First-principles data

Task: estimate the transition-state theory on HSE06-D3(BJ)//r2SCAN+rVV10 result for the reaction [C5H7O2]* + Mo(CO)6 → [C5H7O2]Mo(CO)5* + CO at a full inhibitor layer of acetylacetone (enol) (bound by Hacac + NH2* → C5H7O2* + NH3; 3.4 per nm²) on a-Si3N4 with an areal density of 4.3 per nm² for NH2 and 4.3 per nm² for NH (lateral cell area 1.16 nm², under 10 Pa of gas) (remark: not checked against measurements; its edge-sharing tetrahedra may be unusually reactive; one patch of a glass that a learned potential made; the slab has a lower form; with estimated vibrations).
Answer: lg(r_net / s⁻¹) per site, competing pathways excluded, T = 150 °C -8.3, lg(r_net / s⁻¹) per site, competing pathways excluded, T = 250 °C -6.6 and lg(r_net / s⁻¹) per site, competing pathways excluded, T = 350 °C -5.4

Q: What does transition-state theory on optB88-vdW//r2SCAN+rVV10 give for the reaction O-H* + AsH3 → O-AsH2* + H2 on amorphous Al2O3 with 7.2 OH per 100 Å² of surface (lateral cell area 1.11 nm², under 10 Pa of gas) (remark: r2SCAN+rVV10 missed its lab check on sticking probabilities; a lower path may exist; a product has no bond to the surface, and might desorb; includes a surface proton's move; one patch of a glass that a learned potential made; the slab has a lower form)?
A: The lg(r_net / s⁻¹) per site, competing pathways excluded, T = 150 °C is -15.5, the lg(r_net / s⁻¹) per site, competing pathways excluded, T = 250 °C is -12.5, the lg(r_net / s⁻¹) per site, competing pathways excluded, T = 350 °C is -10.5 and the lg(r_net / s⁻¹) per site, competing pathways excluded, T = 450 °C is -8.9.

Task: estimate the transition-state theory on r2SCAN+rVV10 result for the reaction Ru(acac)2(CO)2 → Ru(acac)2(CO)* + CO* (Ru(acac)2(CO)2 = bis(acetylacetonato)dicarbonylruthenium) at a full inhibitor layer of (dimethylamino)trimethylsilane (bound by SiMe3(NMe2) → SiC5H14N* + ½ H2; 1.9 per nm²), less one molecule per cell, on clean Ru(0001) surface (lateral cell area 1.57 nm², under 10 Pa of gas) (remark: not checked against measurements; from a constrained structure, not a true saddle; the inhibitors move aside, over an unknown barrier; with estimated vibrations).
Answer: lg(r_net / s⁻¹) per site, competing pathways excluded, T = 150 °C 4.1, lg(r_net / s⁻¹) per site, competing pathways excluded, T = 250 °C 4.1 and lg(r_net / s⁻¹) per site, competing pathways excluded, T = 350 °C 4.0

Q: What does transition-state theory on rev-vdW-DF2//r2SCAN+rVV10 give for the reaction O-[C3H9Si]* + ZrCl4 → O-ZrCl3* + [C3H9Si]Cl at a full inhibitor layer of (dimethylamino)trimethylsilane (bound by SiMe3(NMe2) + H* → SiC3H9* + C2H7N; 2.8 per nm²), less one molecule per cell, on amorphous SiO2 with 4.1 OH per 100 Å² of surface (lateral cell area 1.45 nm², under 10 Pa of gas) (remark: not checked against measurements; one patch of a glass that a learned potential made; the slab has a lower form; with estimated vibrations)?
A: The lg(r_net / s⁻¹) per site, competing pathways excluded, T = 150 °C is -11.7, the lg(r_net / s⁻¹) per site, competing pathways excluded, T = 250 °C is -9.5 and the lg(r_net / s⁻¹) per site, competing pathways excluded, T = 350 °C is -8.1.

Task: estimate the transition-state theory on optB88-vdW//r2SCAN+rVV10 result for the reaction SiH(NMe2)3 → Si(NMe2)3* + H* (SiH(NMe2)3 = tris(dimethylamino)silane) at a full inhibitor layer of (dimethylamino)trimethylsilane (bound by SiMe3(NMe2) → SiC5H14N* + ½ H2; 2.0 per nm²), less one molecule per cell, on clean W(110) surface (lateral cell area 1.48 nm², under 10 Pa of gas) (remark: not checked against measurements; from a constrained structure, not a true saddle; with estimated vibrations).
Answer: lg(r_net / s⁻¹) per site, competing pathways excluded, T = 150 °C 4.3, lg(r_net / s⁻¹) per site, competing pathways excluded, T = 250 °C 4.3 and lg(r_net / s⁻¹) per site, competing pathways excluded, T = 350 °C 4.2

Task: estimate the transition-state theory on r2SCAN+rVV10 result for the reaction C2H5O* + H2O → EtOH + OH* at a full inhibitor layer of ethanol (bound by EtOH → C2H5O* + ½ H2; 6.7 per nm²) on bare TiN(100) (1.78 nm² cell, gas at 10 Pa) (remark: this method missed its lab check on layers' densities and losses; the reference surface relaxed to a lower form).
Answer: lg(r_net / s⁻¹) per site, competing pathways excluded, T = 150 °C -0.1, lg(r_net / s⁻¹) per site, competing pathways excluded, T = 250 °C 1.1, lg(r_net / s⁻¹) per site, competing pathways excluded, T = 350 °C 1.8 and lg(r_net / s⁻¹) per site, competing pathways excluded, T = 450 °C 2.3

Task: estimate the transition-state theory on optB88-vdW//r2SCAN+rVV10 result for the reaction Ru(EtCp)2 → C14H17Ru* + H* (by C-H scission; Ru(EtCp)2 = bis(ethylcyclopentadienyl)ruthenium) at a full inhibitor layer of acetic acid (bound by AcOH → C2H3O2* + ½ H2; 6.7 per nm²), less one molecule per cell, on bare Cu(111) (1.48 nm² cell, gas at 10 Pa) (remark: not checked against measurements; an unconfirmed saddle; assumes that the H is carried off; the inhibitors move aside, over an unknown barrier; with estimated vibrations).
Answer: lg(r_net / s⁻¹) per site, competing pathways excluded, T = 150 °C -11.6, lg(r_net / s⁻¹) per site, competing pathways excluded, T = 250 °C -9.5 and lg(r_net / s⁻¹) per site, competing pathways excluded, T = 350 °C -8.0

Q: What does transition-state theory on HSE06-D3(BJ)//r2SCAN+rVV10 give for the reaction O-H* + Ru(tmm)(CO)3 → O-Ru(CO)3(tmm·H)* (Ru(tmm)(CO)3 = tricarbonyl(trimethylenemethane)ruthenium) on amorphous TiO2 with 4.1 OH per 100 Å² of surface (lateral cell area 1.46 nm², under 10 Pa of gas) (remark: r2SCAN+rVV10 missed its lab check on sticking probabilities; one patch of a glass that a learned potential made; the product can fall back, so it assumes a further step that takes 1 s)?
A: The lg(r_net / s⁻¹) per site, competing pathways excluded, T = 150 °C is -4.1, the lg(r_net / s⁻¹) per site, competing pathways excluded, T = 250 °C is -3.5, the lg(r_net / s⁻¹) per site, competing pathways excluded, T = 350 °C is -4.6 and the lg(r_net / s⁻¹) per site, competing pathways excluded, T = 450 °C is -5.9.